{"compound": "Cu2GeO5", "space_group": "R-3m", "method": "r²SCAN", "net magnetic moment [μB/atom]": 0.00}
{"compound": "HfTiCr3As5", "space_group": "R3m", "method": "r²SCAN", "net magnetic moment [μB/atom]": 0.00}
{"compound": "Ba1 I6 Ru1", "space_group": "Pmma", "method": "r²SCAN", "remark": "the magnetic order is undecided", "net magnetic moment [μB/atom]": 0.06}
{"compound": "MoSiO4", "space_group": "C2/m", "method": "HSE06", "net magnetic moment [μB/atom]": 0.00}
{"compound": "Sc1 Si1", "space_group": "Pmmn", "method": "r²SCAN", "net magnetic moment [μB/atom]": 0.00}
{"compound": "O4 Sn1 V1", "space_group": "Cmmm", "method": "r²SCAN+U", "net magnetic moment [μB/atom]": 0.17}
{"compound": "Fe1 Ni2 Re1", "space_group": "Pmma", "method": "r²SCAN", "net magnetic moment [μB/atom]": 0.00}
{"compound": "Al2 As3 In1", "space_group": "Imm2", "method": "r²SCAN", "net magnetic moment [μB/atom]": 0.00}
{"compound": "Fe3 Ge1 Nb1 Sc1", "space_group": "P63mc", "method": "r²SCAN", "remark": "the magnetic order is undecided", "net magnetic moment [μB/atom]": 0.00}
{"compound": "BeSi2Sb2", "space_group": "P1", "method": "r²SCAN+rVV10", "net magnetic moment [μB/atom]": 0.00}
{"compound": "ordered NiHf0.5Zr0.5S3", "space_group": "P3m1", "method": "r²SCAN+rVV10", "net magnetic moment [μB/atom]": 0.01}
{"compound": "Mg2 Se5 Ti2", "space_group": "C2/c", "method": "r²SCAN+rVV10", "net magnetic moment [μB/atom]": 0.00}
{"compound": "B1 Y1", "space_group": "Cmcm", "method": "r²SCAN", "net magnetic moment [μB/atom]": 0.00}
{"compound": "Ni1 O5 Sr1 Y2", "space_group": "Pbcm", "method": "r²SCAN+U", "net magnetic moment [μB/atom]": 0.00}
{"compound": "Ge1 Hf2 Ni1 Te5", "space_group": "P-3m1", "method": "r²SCAN+rVV10", "net magnetic moment [μB/atom]": 0.01}
{"compound": "Ba2Sr3O5", "space_group": "Cmcm", "method": "r²SCAN", "net magnetic moment [μB/atom]": 0.00}